the reaction Ir(cod)(Cp)* → Ir(cod)* + (Cp)* on Ir(211) precovered with 7.7 NH per nm² (1.82 nm² cell, cod: 1,5-cyclooctadiene) was studied in r2SCAN+rVV10//rev-vdW-DF2 (remark: the same calculation in rev-vdW-DF2 missed its lab check on clean surfaces' barriers; an adsorbate's ring lies on the surface, and has nearly left its metal; a lower path may have been missed; DFT didn't follow the whole path), where its forward activation barrier from the adsorbed reactant equals 2.26 eV. Within LC-ωPBE-D3(BJ)/SMD//B3LYP-D4, the aqueous-phase hydrolysis of the Hf-O linkage by H3O⁺ in the HfF3-OHf(OH)3 cluster representing HfO2 (3 extra explicit H2O, [etchant] = 1 M, hydrolysis pathway) (remark: this method missed its lab check; the change with temperature is unreliable; the metal has fewer neighbors than in many solids, so may react far more easily than its film; the metal may hold too few waters; ωB97M-V's barriers on metals are below measured ones; forms with a further bridge, which can be much lower, were left out) is found to have a log10(k_Eyring/s⁻¹) per bond at 80 °C with 1 mol/L etchant of 2.3 and a log10(k_Eyring/s⁻¹) per bond at 160 °C with 1 mol/L etchant of 4.2. Within DFT-r2SCAN, a Ga dangling bond (backed by three N) with Mg in place of the Ga near the interface of HfO2 on GaN(0001) (at a depth of 0.7 Å in GaN, measured from interface 1 between its Ga face (0001) and HfO2) (remark: one site in one model; not checked against measurements) is found to have a passivation reaction energy (negative if exothermic) exchanging atoms with hcp Mg and α-Ga (Fermi level at mid-gap of GaN) of -0.83 eV. bare Al(100) following bromine adsorption, 12.6 × 10¹⁴ cm⁻² Br added (1.27 nm^2 surface supercell) was studied in r2SCAN+rVV10 (remark: a rebuilt layer, which a real surface needn't reach), where its mean net atomic charge (Bader) of added Br with 1 Al neighbours equals -0.79 e and its mean Br-Al bond distance for added Br coordinated to 1 Al equals 2.256 Å. Within DD-PBE0 on HSE06 geometries, a complex of Si substituting for Hf and Si substituting for Hf in ordered Hf0.5Zr0.5O2 (Pc, no. 7) (polar orthorhombic phase, Hf and Zr in alternate (001) planes, charge -1, spin 1/2, about C1 symmetry, nucleus: Hf with 7 O at 2.10 to 2.24 Å, 3.68 Å from the atom with the most spin) (remark: this charge is never the stable one) is found to have a spin density integrated over the atom's Voronoi cell of 0.007 electrons. A Zn atom (with a share of the trapped electrons; neighbours O at 2.01, 2.04 and 2.05 Å; nearest metal Ga at 2.46 Å; 1.75 Å from the defect) at an O vacancy holding one H (charge -1; as H on metal; the missing O was bonded to 1 Ga and 3 Zn; nearest metals Ga at 1.6 Å, Zn at 1.7 Å, Zn at 2.1 Å, Zn at 2.2 Å and Zn at 3.0 Å) in amorphous Ga-Zn mixed oxide with a molar Ga-to-Zn ratio of 1:5 was studied in r2SCAN ΔSCF (remark: not checked against measurements; a learned potential made the glass; it may ionize in a larger cell; metals trap two of the electrons, and in HSE06 such forms are almost never as stable as charge +1; without the cell's charged background, about 0.2 eV higher per unit of positive charge), where its zinc 2p core-level binding energy minus its mean value in the film without defects equals -0.38 eV. The reaction Al-O-H* + AlMe3 → Al-O-AlMe2* + CH4 (next cycle's ligand exchange; following O-H* + AlMe3 → O-AlMe2* + CH4 and then O-AlMe2* + H2O → O-AlMe(OH)* + CH4 and then O-AlMe(OH)* + H2O → O-Al(OH)2* + CH4; the grafted Al is bonded to one O and one OH of the surface) on α-cristobalite SiO2(101) with a single-silanol surface concentration of 4.9 × 10¹⁴ cm⁻² (slab area 1.63 nm² per cell) was studied in transition-state theory on HSE06-D3(BJ)//r2SCAN+rVV10 (remark: r2SCAN+rVV10 missed its lab check on barriers; a barrierless path may exist; the reference surface relaxed to a lower form; the starting fragment isn't quite the equation's), where its log10 k for the surface reaction of the adsorbed reactant (k in s⁻¹, 100 °C) equals 8.5, its log10 k for the surface reaction of the adsorbed reactant (k in s⁻¹, 200 °C) equals 9.5, its log10 k for the surface reaction of the adsorbed reactant (k in s⁻¹, 300 °C) equals 10.2 and its log10 k for the surface reaction of the adsorbed reactant (k in s⁻¹, 400 °C) equals 10.7. a shorted capacitor of tetragonal (P4mm) PbTiO3 (001) between Al(001) electrodes (16 cation planes thick, ending in TiO2 below and PbO above, fcc Al strained to fit the film, abrupt single-domain model, polarized away from the top interface, planes counted from the interface that the polarization points away from) was studied in r2SCAN+rVV10 (remark: not checked against measurements; an electrode reconstructed), where its plane-resolved DOS at E = E_F in cation plane no. 13 equals 0.0087 per eV per cation, its plane-resolved DOS at E = E_F in cation plane no. 14 equals 0.86 per eV per cation, its plane-resolved DOS at E = E_F in cation plane no. 15 equals 0.032 per eV per cation and its plane-resolved DOS at E = E_F in cation plane no. 16 equals 0.69 per eV per cation.